{"compound": "a shorted capacitor of polar (Pca21) Hf0.5Zr0.5O2 (111) between Pt(111) electrodes", "system": "6 cation planes thick, ordered alloy, fcc Pt strained to fit the film, abrupt single-domain model, polarization counted from cubic fluorite, with 1/2 H added for each outermost cation at its top interface, polarized toward the top interface, at the interface that the polarization points away from", "method": "r2SCAN+rVV10", "remark": "not checked against measurements; an electrode reconstructed", "2D density of O(film)···Pt(electrode) close contacts [per nm²]": 6.6, "minimum distance between O in the film and Pt in the electrode [Å]": 2.02, "avg. contact length, film O to electrode Pt [Å]": 2.11, "2D density of Hf(film)···Pt(electrode) close contacts [per nm²]": 13.3, "minimum distance between Hf in the film and Pt in the electrode [Å]": 3.04, "avg. contact length, film Hf to electrode Pt [Å]": 3.45}